Formula; Space group; Case; Method; Remark; Result; measured
6R-tantalum diselenide; -; point defect Na_Ta (site 1 of 2), 1 in 8; r2SCAN+rVV10; -; "unit-cell parameter a 3.523 Å; unit-cell parameter c 37.83 Å; mean dopant-site bond length (CN = 6) 2.674 Å; relative change in mean atomic volume 2.676 %"; -
Ru₇B₃; P6₃mc; -; r2SCAN meta-GGA; -; "unit-cell parameter a 7.461 Å; unit-cell parameter c 4.703 Å"; a = 7.465, c = 4.715 Å (D10_2 (Fe3Th7 type))
LiO2; Pa-3; -; r2SCAN meta-GGA; -; "unit-cell parameter a 4.779 Å; ρ 2.370 g/cc; mean nearest-neighbour distance 1.579 Å"; -
PdTe2; P-3m1; Cd substituting for Pd, 11.1% Cd; r2SCAN meta-GGA; -; "unit-cell parameter a 4.107 Å; unit-cell parameter c 5.262 Å; mean dopant-site bond length (CN = 6) 2.914 Å; relative change in mean atomic volume 2.044 %"; -
Ag₃Al; P6̄m2; -; r2SCAN meta-GGA; -; "unit-cell parameter a 2.908 Å; unit-cell parameter c 9.150 Å; ρ 8.688 g/cc; mean nearest-neighbour distance 2.793 Å; shortest nearest-neighbor distance 2.755 Å"; Ag3Al (Mn type (cP20), P4332): density = 8.7 g/cm³
TaPtSSe3; P3m1; Sb substituting for Se (site 3 of 3), 1 in 12; r2SCAN+D3(BJ); -; "unit-cell parameter a 3.558 Å; unit-cell parameter c 11.94 Å; mean dopant-site bond length (CN = 3) 2.629 Å; relative change in mean atomic volume 0.903 %"; -
MgCdSSe; Pmc2₁; point defect Te_Se, 1 in 8; HSE06 hybrid DFT; -; "unit-cell parameter a 4.223 Å; b-axis lattice constant 7.268 Å; unit-cell parameter c 6.817 Å; mean dopant-site bond length (CN = 4) 2.771 Å; relative change in mean atomic volume 1.411 %"; -
Mn₆Co₅Ge; Cmmm; -; DFT (PBEsol); -; "unit-cell parameter a 4.019 Å; b-axis lattice constant 12.07 Å; unit-cell parameter c 5.700 Å; ρ 8.372 g/cc; mean nearest-neighbour distance 2.441 Å; shortest nearest-neighbor distance 2.431 Å"; -
monoclinic CaGe₂O₅; -; point defect In_Ge (4-fold site), 1 in 8; r2SCAN meta-GGA; -; "unit-cell parameter a 6.637 Å; b-axis lattice constant 8.905 Å; unit-cell parameter c 7.037 Å; mean dopant-site bond length (CN = 4) 2.005 Å; relative change in mean atomic volume 3.737 %"; -
CsAgAu₂Se₂; C2/m; point defect Ba_Cs, 1 in 6; r2SCAN meta-GGA; -; "unit-cell parameter a 10.03 Å; b-axis lattice constant 6.287 Å; unit-cell parameter c 5.949 Å; mean dopant-site bond length (CN = 18) 3.927 Å; relative change in mean atomic volume -3.413 %"; -
In7P6As; P1; Sn substituting for P (site 1 of 3), 1 in 18; r2SCAN meta-GGA; -; "unit-cell parameter a 5.961 Å; b-axis lattice constant 7.300 Å; unit-cell parameter c 9.458 Å; mean dopant-site bond length (CN = 4) 2.734 Å; relative change in mean atomic volume 1.589 %"; -
Sr₃Cu₂Fe₂As₄; P3̄m1; -; DFT (PBEsol); -; "unit-cell parameter a 4.081 Å; unit-cell parameter c 15.72 Å"; -
Ti₂Sn₃S₆Se₄; P1̄; point defect Cl_S (next to 1 Ti), 1 in 12; r2SCAN+D3(BJ); -; "unit-cell parameter a 3.638 Å; b-axis lattice constant 7.054 Å; unit-cell parameter c 14.07 Å; avg. dopant–NN distance 2.455 Å; relative change in mean atomic volume 0.725 %"; -
Sc₃GeS₂; P3̄m1; point defect Ta_Sc (next to 6 S), 3.7% Ta; r2SCAN meta-GGA; -; "unit-cell parameter a 3.745 Å; unit-cell parameter c 9.277 Å; mean dopant-site bond length (CN = 6) 2.601 Å; relative change in mean atomic volume -0.671 %"; -
Ba₂Sr₂Ca₃; R3̄m; -; r2SCAN meta-GGA; -; "unit-cell parameter a 6.679 Å; unit-cell parameter c 28.47 Å"; -
Zr2O; P-31m; -; r2SCAN meta-GGA; -; "unit-cell parameter a 5.629 Å; unit-cell parameter c 5.211 Å"; -
ZnSn₂; Fm3̄m; -; r2SCAN meta-GGA; -; unit-cell parameter a 6.685 Å; -
Cd₄Hg₂SSe₅; R3; point defect As_Hg (site 1 of 2), 1 in 4; r2SCAN meta-GGA; -; "unit-cell parameter a 7.484 Å; unit-cell parameter c 21.33 Å; mean dopant-site bond length (CN = 4) 2.638 Å; relative change in mean atomic volume 0.967 %"; -
CaNi₄Au₈; C2/m; point defect Ga_Au (14-fold site), 1 in 16; r2SCAN meta-GGA; -; "unit-cell parameter a 10.34 Å; b-axis lattice constant 9.033 Å; unit-cell parameter c 5.228 Å; mean dopant-site bond length (CN = 14) 2.954 Å; relative change in mean atomic volume -0.351 %"; -
Cr3Si; Pm-3n; Ir substituting for Cr, 1 in 24; r2SCAN meta-GGA; -; "unit-cell parameter a 4.497 Å; mean dopant-site bond length (CN = 14) 2.646 Å; relative change in mean atomic volume 1.148 %"; -
enargite-type Cu₃SbS₄; -; point defect As_Sb, 1 in 4; r2SCAN meta-GGA; -; "unit-cell parameter a 7.508 Å; b-axis lattice constant 6.511 Å; unit-cell parameter c 6.233 Å; mean dopant-site bond length (CN = 4) 2.276 Å; relative change in mean atomic volume -1.585 %"; -
Mn₆FeCo; P4/mmm; point defect Ru_Fe, 1 in 4; DFT (PBEsol); doubtful; "unit-cell parameter a 4.951 Å; unit-cell parameter c 3.466 Å; mean dopant-site bond length (CN = 12) 2.514 Å; relative change in mean atomic volume 1.536 %"; -
Na₄InBr₅; I4/m; -; HSE06 hybrid DFT; -; "unit-cell parameter a 9.724 Å; unit-cell parameter c 6.221 Å; ρ 3.424 g/cc; mean nearest-neighbour distance 2.968 Å; shortest nearest-neighbor distance 2.933 Å"; -
Ti3O4; I4/mmm; S substituting for O (4-fold site), 1 in 20; r2SCAN meta-GGA; -; "unit-cell parameter a 4.154 Å; unit-cell parameter c 8.341 Å; mean dopant-site bond length (CN = 4) 2.290 Å; relative change in mean atomic volume 3.740 %"; -
SrCa₂Cu₂; Cc; -; r2SCAN meta-GGA; -; "unit-cell parameter a 4.230 Å; b-axis lattice constant 22.60 Å; unit-cell parameter c 6.239 Å"; -
Sr4In2Au6Sn7Ge; I-42m; -; r2SCAN meta-GGA; doubtful: the k-mesh, or the interpolation on it, may be too coarse; "unit-cell parameter a 6.502 Å; unit-cell parameter c 23.98 Å"; -
Fe₅CoPd₂Ni₂; P4/mmm; point defect Mn_Fe (next to 4 Co, 4 Fe and 4 Ni), 20% Mn; DFT (PBEsol); -; "unit-cell parameter a 2.653 Å; unit-cell parameter c 17.01 Å; mean dopant-site bond length (CN = 12) 2.523 Å; relative change in mean atomic volume 1.511 %"; -
TiTaCo₃Cu; R3m; point defect Hf_Ti, 1 in 4; r2SCAN meta-GGA; -; "unit-cell parameter a 4.783 Å; unit-cell parameter c 11.38 Å; mean dopant-site bond length (CN = 16) 2.838 Å; relative change in mean atomic volume 1.316 %"; -
In3AlPAs3; Pmm2; -; r2SCAN meta-GGA; -; "unit-cell parameter a 4.191 Å; b-axis lattice constant 4.208 Å; unit-cell parameter c 11.90 Å"; -
Sn2Ge5Si; Cm; -; r2SCAN meta-GGA; -; "unit-cell parameter a 13.75 Å; b-axis lattice constant 4.159 Å; unit-cell parameter c 7.211 Å"; -
chalcopyrite-type zinc tin phosphide; -; point defect Mo_Sn, 1 in 10; r2SCAN meta-GGA; -; "unit-cell parameter a 5.632 Å; unit-cell parameter c 11.29 Å; mean dopant-site bond length (CN = 4) 2.376 Å; relative change in mean atomic volume -0.916 %"; -
Ga₃AlN₄; P3m1; point defect C_N (site 8 of 8), 12.5% C; r2SCAN meta-GGA; -; "unit-cell parameter a 3.172 Å; unit-cell parameter c 20.91 Å; mean dopant-site bond length (CN = 4) 2.000 Å; relative change in mean atomic volume 1.903 %"; -